Calculated properties

Compound & Symmetry & Theory & ΔE (vs. R3c phase) [meV/atom] \\
\hline
tetragonal LiNbO$_3$ & P4/mbm & PBE & 105.2 \\
LiTaO3 & P4/mbm & PBE & 87.76 \\
rhombohedral BiAlO$_3$ & R3m & PBE+D3(BJ) & 9.74 \\
ilmenite-type ZnGeO$_3$ & R-3 & rigid-ion Morse (force field) & 25.33 \\